Computed values

| compound | space group | case | method | remark | atomic spin population (Voronoi partitioning) [electrons] |
|---|---|---|---|---|---|
| rutile (TiO₂) | - | Ru atom occupying a Ti lattice site, charge +2, spin 1, about C2 symmetry, nucleus: Ti with 6 O at 1.83 to 2.12 Å, 3.04 Å from the atom with the most spin, mean of 2 alike | r2SCAN on HSE06 geometries | - | 0.009 |
| monoclinic HfO₂ | P2₁/c, #14 | Ba atom occupying a Hf lattice site, charge -1, spin 1/2, about C1 symmetry, nucleus: Hf with 7 O at 2.04 to 2.21 Å, 2.16 Å from the atom with the most spin | PBEsol on HSE06 geometries | this charge is never the stable one | -0.005 |